Simulation summary

clean InN(0001) surface with indium adatoms in a (2×2) arrangement, neutral Zn atom on In's site, 1.30 nm² simulation cell / rev-vdW-DF2//r2SCAN+rVV10 (remark: r2SCAN+rVV10 missed its lab check; includes a rearrangement of the surface; the polar slab has an unscreened field; the reference's carrier lies at the surface, so it depends on that one's depth) / E_seg (atomic layer 5 → adatom-bearing site in layer 1, negative = favorable) -0.97 eV
clean GaN(000-1) surface with gallium adatoms in a (2×2) arrangement, neutral Sb atom on N's site, 1.05 nm² simulation cell / rev-vdW-DF2//r2SCAN+rVV10 (remark: r2SCAN+rVV10 missed its lab check) / E_seg (atomic layer 5 → adatom-bearing site in layer 1, negative = favorable) -4.65 eV / surface segregation energy from the fifth atomic layer to a threefold site (negative if favourable) -4.33 eV / E_seg (atomic layer 5 → 3, negative if favorable) -2.43 eV